[binary-encounter-Bethe (BEB) theory on Hartree-Fock orbitals with an ωB97M-V threshold] gaseous NbF5(py), name: pentafluoro(pyridine)niobium (remark: not checked against measurements): peak total electron-impact ionisation cross-section = 18.0 Å², position of the maximum in the electron ionisation cross-section = 102 eV
[r²SCAN on HSE06 geometries] baddeleyite (ZrO2), Ru-on-Zr substitution, charge -1, spin 1/2, about C1 symmetry, nucleus: Ru with 6 O at 1.99 to 2.23 Å, part of the defect and with the most spin: ∫(ρ↑ − ρ↓) dV over the atom's Voronoi cell = 0.847 electrons
[r²SCAN+rVV10] substrate-free brookite-type TiO2 film ((111) orientation, 4 cation layers), indexed on a 9.2 × 5.4 × 5.1 Å cell, with 7 H2O taken up on each face per 74 Å² cell (remark: not checked against measurements): mean d(M–OH) for surface OH bonded to 2 cations = 2.02 Å, mean Bader charge of surface μ_2-OH = -0.62 e, average Bader charge of surface H2O not bonded to any cation = 0.01 e, mean d(M–H2O) for surface H2O bonded to 1 cation = 2.20 Å, avg. H2O Bader charge (at the surface, bound to 1 cation) = 0.02 e
[r²SCAN molecular dynamics] α-cristobalite SiO2(101) with 4.9 single silanols per nm², one impact of a neutral 50 eV Ar atom, incident along the normal, aimed at a point 0.1 Å from the highest Si atom, on a line that passes 0.87 Å from O at the top and 1.68 Å from H 0.1 Å above the top, slab at 0 K, depths below the host's highest atom, negative above it (remark: one trajectory, not a mean): increase in potential energy at t = 0.8 fs = 0.00 eV, increase in potential energy at t = 5 fs = 0.16 eV, increase in potential energy at t = 9.2 fs = 1.65 eV, increase in potential energy at t = 13.4 fs = 8.12 eV, increase in potential energy at t = 19 fs = 10.02 eV, increase in potential energy at t = 25.6 fs = 13.59 eV
[HSE06//r²SCAN+rVV10] OH-terminated a-InGaZnO4 with 6.9 HCl/nm² adsorbed (rearranged structure), removal of one surface atom as ZnCl2(g), 1.16 nm² cell (remark: not checked against measurements; a rebuilt layer, which a real surface needn't reach; an upper bound; one patch of a glass that a learned potential made): lowest-energy removal cost among the sites examined, any ligands taken off the surface = 1.76 eV
[B3LYP-D4/C-PCM] the fourth transition state in the aqueous cleavage of the Si-N bond of Si(NH2)F2-N(SiH3)2 (a cluster model of silicon nitride) by H3PO4 with H3O⁺, 3 further explicit waters, etchant at 1 mol/L, its parts already together, associative path; at this point: H transfer: r(Si–N_leaving) = 1.949 Å, magnitude of the imaginary vibrational frequency = 480 cm⁻¹
[rev-vdW-DF2 with spin-orbit coupling] parallel bilayer of GaSe-type AlSe on PtSe2 in AbC AbbA stacking, sites lettered from the bottom, anions in capitals, strained to a common lattice (remark: not checked against measurements): valence band edge vs. the vacuum level above the top surface (at 0.25 of the way along Γ→K) = -5.320 eV, layer-projected weight of the valence band maximum (VBM) on layer 1 from the bottom = 78 %, layer-projected weight of the valence band maximum (VBM) on layer 2 from the bottom = 22 %, conduction band minimum (CBM) relative to the top-side vacuum level, at 0.48 of the way from Γ to M = -4.260 eV, layer-resolved CBM weight (layer 1, numbered bottom to top) = 95 %, layer-resolved CBM weight (layer 2, numbered bottom to top) = 5 %
[LAK on r²SCAN geometries] a-Ga-Zn-O (cation ratio Ga:Zn = 1:1), O atom (bonded to 2 Ga and 2 Zn; to 1 Ga and 2 Zn without the defect; 3.30 Å from the defect) at interstitial H (charge -1; as a hydroxyl; nearest metals Zn at 2.2 Å, Zn at 2.3 Å, Ga at 2.4 Å, Ga at 2.5 Å and Zn at 2.6 Å) (remark: such values missed their lab check; a learned potential made the glass; metals trap two of the electrons; includes a lasting rearrangement of the glass): ¹⁷O C_Q = -1.75 MHz